DFT results

Formula & Symmetry & System & Functional & Ionization potential (IP) [eV] \\
\hline
HfSn$_2$SiO$_8$ & Immm & (001) face, film thickness 10.0 Å & DFT (PBEsol) & 6.8 \\
Ag$_2$GeS$_3$ & Imm2 & (100) face, film thickness 3.8 Å & WC & 5.5 \\
In$_3$GaAs$_4$ & P3m1 & (11-20) face, film thickness 8.4 Å & rev-vdW-DF2 & 5.2 \\
Ba$_2$ThAg$_2$Se$_5$ & C2/m & (100) face, film thickness 12.7 Å & vdW-DF2 & 4.8 \\
Li$_2$AgAsS$_4$ & I-42m & (100) face, film thickness 5.5 Å & r2SCAN meta-GGA & 6.2 \\
K$_2$HgTe$_2$ & C2/m & (010) face, film thickness 14.1 Å & DFT (PBEsol) & 4.8 \\
monoclinic Na3HoCl6 & P21/c, monoclinic & (001)-oriented surface, 10.1 Å film & HSE06 hybrid DFT & 8.1 \\
gallium niobate & P2/c & (001) face, film thickness 9.9 Å & r2SCAN meta-GGA & 7.2 \\
Cu$_2$InAlTe$_4$ & I-4 & (100) face, film thickness 6.1 Å & PBEsol+D3(BJ) & 4.8 \\
Ra$_2$GeO$_4$ & I4/mmm & (001) face, film thickness 13.3 Å & r2SCAN+D3(BJ) & 2.8 \\
Sr$_2$Cu$_2$ZnO$_2$S$_2$ & I4/mmm & (100) face, film thickness 7.9 Å & r2SCAN+D3(BJ)-ATM & 4.2 \\
Y$_2$NBi & P4/nmm & (100) face, film thickness 9.0 Å & HSEsol & 3.5 \\